First-principles data

r2SCAN run on CrSeI in F4̄3m, #216 finished: mean electron mass = 0.57 m_e
r2SCAN run on B1 magnesium selenide finished: mean electron mass = 0.31 m_e
r2SCAN run on lanthanum orthoantimonate in Cmc2₁, #36 finished: mean electron mass = 0.61 m_e
r2SCAN+rVV10 run on ReAlSi in P4/nmm, #129 finished: mean electron mass = 0.52 m_e
r2SCAN run on ilmenite-type calcium stannate finished: mean electron mass = 0.40 m_e
r2SCAN run on KLaO₂ in R3̄m, #166 finished: mean electron mass = 0.85 m_e
r2SCAN run on SrMgS₄ in I422, #97 finished: mean electron mass = 0.54 m_e
r2SCAN+rVV10 run on LiSrAs in Pnma, #62 finished: mean electron mass = 0.48 m_e
r2SCAN run on CsPb₂Nb₃O₁₀ in Pmc2₁, #26 finished: mean electron mass = 0.67 m_e
r2SCAN run on LiSn(CN₂)N in P3m1, #156 finished: mean electron mass = 0.28 m_e
r2SCAN run on Mg2CdAs2 in P-3m1 finished: mean electron mass = 0.20 m_e
r2SCAN run on LiMg3GaO5 in Cm finished: mean electron mass = 0.41 m_e